Calculated properties

We ran ωB97M-V//ωB97X-D3(BJ) on the gas-phase dissociation In(hmds)⁻ → In⁻ + hmds (hmds: bis(trimethylsilyl)amido) (remark: not checked against measurements; an atom's spin-orbit lowering may be too small) and found that its dissociation energy at 0 K is 3.58 eV.
We ran r²SCAN+rVV10 on HCl/InP(110) (0.7 molecules nm⁻² adsorbed on the clean surface) (1.47 nm² cell) and found that its number of cleaved back bonds in the supercell is 0.0.
When an ordered monolayer of the thiol C4H10S (R-SH → RS* + ½ H2, R = butyl) on adsorbate-free Cu(100) surface (3.94 molecules per nm², 1 per cell) is calculated with r²SCAN+rVV10 on rev-vdW-DF2 geometries (remark: not checked against measurements; without the metal adatoms that real thiolates bind), the monolayer formation energy per molecule from the uncoated substrate and the vapor (negative values favorable) is -1.99 eV.
When a surface Al atom (bonded to 6 Ni and 4 Al, and to S of the adsorbate; level with the adsorbate-free surface's top heavy atom; one of 2 alike) beside reacted COS (split into CO (on Ni) and S (on Al and Ni)) on clean (110) surface of NiAl (coverage 1.08 per nm²) is calculated with RPBE ΔSCF on r²SCAN+rVV10 geometries (remark: its lab check passed, but had no case like this; other products may be lower), the XPS chemical shift of Al 2p3/2 from the substrate component is 0.34 eV.
We ran transition-state theory on optB88-vdW//r²SCAN+rVV10 on the reaction [C5H7O2]* + WF6 → F* + [C5H7O2]WF5 at a full inhibitor layer of acetylacetone (enol) (bound by Hacac + NH2* → C5H7O2* + NH3; 3.4 per nm²) on amorphous Si₃N₄ with surface densities of 4.3 NH₂ and 4.3 NH per nm² (1.16 nm² cell, gas at 10 Pa) (remark: not checked against measurements; a higher saddle may lie on the way; an unconfirmed saddle; its edge-sharing tetrahedra may be unusually reactive; one patch of a glass that a learned potential made; the slab has a lower form; with estimated vibrations) and found that its log₁₀ of the net reaction rate per surface site (s⁻¹) at 250 °C, side reactions ignored is -25.1, its log₁₀ of the net reaction rate per surface site (s⁻¹) at 400 °C, side reactions ignored is -19.3 and its log₁₀ of the net reaction rate per surface site (s⁻¹) at 550 °C, side reactions ignored is -15.6.
We ran RPBE on 6-atom W nucleus on a Mo(110) substrate (unreacted with the surface) (remark: the same calculation in r2SCAN+rVV10 missed its lab check) and found that its energy of the heaped or upright form less the flat-lying form is 1.75 eV.
We ran ωB97M-V//ωB97X-D3(BJ) on the gas-phase electron-impact dissociative ionization GaOCl + e⁻ → Cl⁺ + GaO + 2e⁻ (remark: not checked against measurements) and found that its thermodynamic threshold (T = 0 K) is 16.60 eV.
When a vanadium-on-antimony substitution in rhombohedral Sb₂Te₃ (R3̄m) is calculated with r²SCAN+rVV10 with HSE06 band edges (remark: a further charge may be stable; this method missed its lab check), the highest stable charge q is 0.00 e and the lowest stable net charge is -1 e.
We ran DFT-r2SCAN on the point defect Cᵢ in baddeleyite-type HfO₂ (charge +1, C1 symmetry, local vibrational mode: the highest of 2) (remark: its lab check passed, but had no case like this) and found that its harmonic frequency ω is 1013 cm-1 and its vibrational frequency in the harmonic approximation with the defect's C labelled as ¹³C rather than ¹²C is 986 cm-1.
We ran ωB97X-D3(BJ) on the gas-phase protolysis SnCl4 + N2H4 → Sn(NH2NH)Cl3 + HCl and found that its length of the new tin–nitrogen bond in the first reaction product is 1.99 Å, its Mayer bond order (MBO) of the newly formed Sn–N bond in the first product is 1.05, its Hirshfeld atomic charge of tin in product 1 is 0.59 e, its H-Cl distance (new bond, second product) is 1.28 Å and its Mayer bond order of the new H-Cl bond in the second product is 0.99.
When a Co atom (in C4CoO4; bonded to 4 C, and to Si of the surface; Co-C 1.75 to 2.02 Å, Co-surface Si 2.28 Å) of reacted Co2(CO)8 (split into 2 × C4CoO4 (on Co and Si)) on (111)-oriented CoSi₂ with a bare surface ending in the atomic planes Si, Co, Si (coverage 0.91 per nm²) is calculated with r²SCAN ΔSCF on r²SCAN+rVV10 geometries (remark: its lab check passed, but had no case like this; its calibration, in a metal, may not carry over; other products may be lower; less sure for a transition metal in a compound), the Co 2p3/2 core-level binding energy relative to EF (calibrated against one experimental peak) is 779.67 eV.
We ran LAK + Landauer transport on the asymmetric 52.2° grain boundary (3 -4 0)/(2 -11 10) (Σ75) in fcc Al (remark: the same calculation in r2SCAN missed its lab check) and found that its areal resistance is 0.438 fΩ m², its mean electron reflectivity seen from the (3 4̄ 0) grain is 36.6 %, its mean electron reflectivity seen from the (2 1̄1 10) grain is 37.4 % and its area-normalised Landauer conductance, G/A is 0.8456 ×10¹⁵ S/m².
We ran scalar-relativistic r²SCAN on the Sb–Cs pair (neutral atoms, isolated) (lowest electronic state found, relative to the separate atoms) (remark: not checked against measurements) and found that its interaction energy ΔE_int at 2.4 Å is 1.559 eV, its interaction energy ΔE_int at 2.6 Å is 0.491 eV, its interaction energy ΔE_int at 2.8 Å is -0.436 eV and its interaction energy ΔE_int at 3 Å is -0.909 eV.
When the Ir–Tl pair (neutral atoms, isolated) (lowest electronic state found, spin-unrestricted) is calculated with scalar-relativistic r²SCAN, the ⟨S^2⟩ at 1.6 Å separation is 0.00, the ⟨S^2⟩ at 1.8 Å separation is 2.02, the ⟨S^2⟩ at 2 Å separation is 2.02, the ⟨S^2⟩ at 2.2 Å separation is 2.02 and the ⟨S^2⟩ at 2.4 Å separation is 2.02.
We ran r²SCAN ΔSCF on an O atom (of a hydroxyl; neighbours Zn at 2.07 Å (which has 4 O), In at 2.19 Å (6 O), In at 2.29 Å (6 O); H at 0.987 Å; 0.99 Å from the defect) at interstitial H (charge -1; as a hydroxyl; nearest metals Zn at 2.4 Å, Zn at 2.4 Å, In at 2.7 Å, In at 2.7 Å and Ga at 2.7 Å) in amorphous In-Ga-Zn oxide (In:Ga:Zn = 5:1:3) (remark: a learned potential made the glass; it may ionize in a larger cell; metals trap two of the electrons, and in HSE06 such forms are almost never as stable as charge +1; without the cell's charged background, about 0.2 eV higher per unit of positive charge) and found that its O 1s chemical shift in binding energy, referenced to the average of all O sites in the defect-free film is 1.91 eV.
We ran DD-PBE0 on HSE06 geometries on the Oᵢ–Nᵢ pair in 4H-SiC (P6₃mc) (4H polytype, charge 0, spin 1/2, about Cs symmetry, nucleus: C with 1 N at 1.35 Å, 1 O at 1.36 Å and 2 Si at 1.89 Å, 1.35 Å from the atom with the most spin) (remark: this charge is never the stable one) and found that its isotropic ¹³C hyperfine coupling constant is -11.7 MHz, its dipolar ¹³C hyperfine coupling constant T (A∥ = a_iso + 2T) is 21.0 MHz and its spin density integrated over the atom's Voronoi cell is 0.161 electrons.
When a Zn atom (with a share of the trapped electrons; neighbours O at 2.03, 2.04, 2.09 and 2.26 Å; nearest metal In at 2.64 Å; 1.91 Å from the defect) at an O vacancy (charge 0; the missing O was bonded to 1 In, 1 Ga and 2 Zn; nearest metals In at 1.7 Å, Zn at 1.9 Å, Zn at 2.1 Å, Ga at 2.6 Å and In at 3.3 Å) in InGaZnO₄ with an amorphous structure is calculated with r²SCAN ΔSCF (remark: not checked against measurements; a learned potential made the glass), the Zn 2p chemical shift in binding energy, referenced to the average of all Zn sites in the defect-free film is -0.19 eV.
When an O atom (bonded to 1 In, 1 Ga and 2 Zn; 3.28 Å from the defect) at an O vacancy (charge 0; the missing O was bonded to 1 In and 2 Ga; nearest metals In at 1.5 Å, Ga at 1.7 Å, Ga at 2.8 Å, Zn at 3.2 Å and Zn at 3.3 Å) in In-Ga-Zn oxide (amorphous, 2:1:1 metal atomic ratio) is calculated with DFT-r2SCAN (remark: such values missed their lab check; a learned potential made the glass), the C_Q (e²qQ/h) of ¹⁷O is 2.67 MHz and the quadrupole asymmetry parameter η is 0.37.
When the reaction WOF* → WO* + F* on Si-terminated tetragonal WSi2(112) is calculated with rev-vdW-DF2, the TS W···F distance (bond cleavage) is 2.12 Å, the rigid-slab imaginary frequency at the first-order saddle point, given as a positive number is 175 cm-1, the q_Bader(ads) at the TS is -1.29 e and the ZPE correction to the forward barrier is -0.02 eV.
When the Mg_{Zn}–F_{O} pair in zincite (ZnO) (charge +1, atom: F with 1 Mg at 1.97 Å and 3 Zn at 2.21 to 2.27 Å, part of the defect) is calculated with HSE06 ΔSCF on r²SCAN geometries (remark: such values missed their lab check, which had only other elements), the F 1s core-level shift with respect to F_O in the +1 charge state is 0.36 eV.
We ran HSE06-D3(BJ)//r²SCAN+rVV10 on TiBr4 adsorbed on a full inhibitor layer of (dimethylamino)trimethylsilane (bound by SiMe3(NMe2) + H* → SiC3H9* + C2H7N; 0.7 per nm²) on SiOCH, modeled as methylated amorphous SiO₂ with 2.8 Si-CH₃ and 1.4 OH per nm² (1.45 nm² cell) (remark: not checked against measurements; one patch of a glass that a learned potential made; the slab may have a lower form) and found that its adsorption energy of the intact molecule, negative when bound is -0.75 eV.
We ran r²SCAN+rVV10 on a 5-layer stack of MoS2 in AbA BcB CaC BcB AbA stacking (sites lettered from the bottom, anions in capitals) (remark: not checked against measurements) and found that its ΔV (electrostatic potential averaged over atomic sites, layer 5 − layer 4, counted from the bottom) is 46.9 mV and its Δne transferred upwards from layer 4 to layer 5 is -1.68 ×10¹² cm⁻².
When a freestanding (110)-oriented film of rocksalt MgO (Fm-3m, 10 cation layers thick) (2×2 cell, with 1 × (O replaced by 2 F) on each face per 50 Å² cell) is calculated with r²SCAN+rVV10 (remark: not checked against measurements), the expansion (+) or contraction (−) of the 1–2 cation layer spacing relative to bulk (numbering starts at the outermost layer, both faces averaged) is -6.7 %, the expansion (+) or contraction (−) of the 2–3 cation layer spacing relative to bulk (numbering starts at the outermost layer, both faces averaged) is 3.3 %, the expansion (+) or contraction (−) of the 3–4 cation layer spacing relative to bulk (numbering starts at the outermost layer, both faces averaged) is -1.0 %, the expansion (+) or contraction (−) of the 4–5 cation layer spacing relative to bulk (numbering starts at the outermost layer, both faces averaged) is 0.5 % and the expansion (+) or contraction (−) of the 5–6 cation layer spacing relative to bulk (numbering starts at the outermost layer, both faces averaged) is -0.2 %.
We ran DFT-r2SCAN on the diamond-cubic C Σ3 (771)/(113)[11̄0] ATGB (remark: a lower structure may exist; may depend on the cell's size) and found that its r_min(C–C) is 1.43 Å.
We ran HSE06-D3(BJ)//r²SCAN+rVV10 on the reaction O-[C3H9Si]* + Ru(EtCp)2 → O-Ru(EtCp)* + [C3H9Si]EtCp (Ru(EtCp)2 = bis(ethylcyclopentadienyl)ruthenium) at a full inhibitor layer of (dimethylamino)trimethylsilane (bound by SiMe3(NMe2) + H* → SiC3H9* + C2H7N; 3.9 per nm²), less one molecule per cell, on amorphous Ta₂O₅ surface bearing 4.7 OH groups per nm² (1.27 nm² cell) (remark: not checked against measurements; a higher saddle may lie on the way; crowded by its periodic images; from a constrained structure, not a true saddle; one patch of a glass that a learned potential made; the slab has a lower form) and found that its Ea from the adsorbed state is 3.21 eV.
When a gain peak (mostly the symmetric B-H stretch of BH2 bonded to two Ge) in the infrared difference spectrum (after less before, reacting groups only, field normal to the surface, 20 cm-1 line width) of the step BH3(g) → BH2* + H* (at the two atoms of one dimer (bare Ge and bare Ge)) on Si(001)-2×1 surface without adsorbates (2.4 nm² cell) is calculated with r²SCAN+rVV10 (remark: not checked against measurements; this method's intensities are noisy on Si and Ge, and weak ones by twofold or more; the product may have lower forms), the IR intensity gained per cell (single-line equivalent at equal height) is 19 km/mol.
When L12 Zr₃In is calculated with PBEsol + Boltzmann transport with electron-phonon scattering (remark: the same calculation in r2SCAN missed its lab check), the resistivity due to electron-phonon scattering at 295 K is 28.5 μΩ cm and the carrier mean free path of the electrons at 295 K, as the ρλ product over the electron-phonon resistivity is 5.13 nm.
When the polar Pca2₁ phase of ZrO₂ with 6.25 cat.% Y and compensating vacancies on 1.56% of O sites ((111) film at +1% biaxial strain, one quasi-random Zr30Y2O63 cell, uniform polarization reversal with the polar and spacer layers swapping roles) is calculated with DFT (LDA) (remark: the same calculation in r2SCAN+rVV10 missed its lab check; real films switch at far lower fields), the intrinsic switching field from the maximum slope of the energy path, forward is 6.5 MV/cm and the intrinsic coercive field from the maximum slope of the switching path, backward is 5.3 MV/cm.
We ran r²SCAN+rVV10//rev-vdW-DF2 on the reaction TiCpCl3(g) + Si2Cl6(g) + 7 H2(g) → TiSi2(s) + 5/2 C2H4(g) + 9 HCl(g) (remark: this method missed its lab check, putting depositions too far uphill) and found that its ZPE-uncorrected reaction energy (electronic energies only) is 7.85 eV, its free energy change of the reaction at 200 °C, 1 bar of each gas is 5.95 eV, its free energy change of the reaction at 300 °C, 1 bar of each gas is 5.50 eV and its free energy change of the reaction at 400 °C, 1 bar of each gas is 5.06 eV.
When the dissociative attachment of a free electron to TaCl₃Br₂ (gas phase, products TaCl₃Br⁻ and Br) is calculated with r²SCAN-D4//ωB97X-D3(BJ) (remark: not checked against measurements; a ground state's spin is unsure), the thermodynamic threshold (T = 0 K) is 1.31 eV.
When the gas-phase reaction NbEt5 + NH3 → NbEt4(NH2) + C2H6 is calculated with transition-state theory on CCSD(T)//PBE0-D3(BJ) (remark: not checked against measurements; the barrier from the reactants' complex may be much higher), the log10 of the pseudo-first-order rate coefficient (s⁻¹) at 200 °C under 100 Pa of the co-reactant is -4.0, the log10 of the pseudo-first-order rate coefficient (s⁻¹) at 300 °C under 100 Pa of the co-reactant is -2.9 and the log10 of the pseudo-first-order rate coefficient (s⁻¹) at 400 °C under 100 Pa of the co-reactant is -2.1.
When the bimolecular gas-phase exchange Ga(CH₃)₃ + SiH₂Cl₂ → Ga(CH₃)₂Cl + SiH₂ClCH₃ is calculated with r²SCAN-D4//ωB97X-D3(BJ) (remark: not checked against measurements), the reaction enthalpy ΔHr (298 K) is -66.6 kJ/mol.